{"formula": "CaGeH", "sg": "R-3m", "xc": "r²SCAN", "magnetization M [Bohr magnetons per atom]": 0.00}
{"formula": "NaNbO2F2", "sg": "Pc", "xc": "r2SCAN+rVV10", "density [g/cm^3]": 3.96, "decomposition energy ΔEd (compound minus competing phases) [meV per atom]": 38, "cohesive energy Ec [eV atom⁻¹]": 5.64}
{"formula": "Li2Si5O11", "sg": "C2", "xc": "r2SCAN+rVV10", "volume [Å³ per atom]": 13.4}
{"formula": "Lu3(BO3)(CO3)3", "sg": "R-3c", "xc": "r²SCAN", "magnetization M [Bohr magnetons per atom]": 0.00}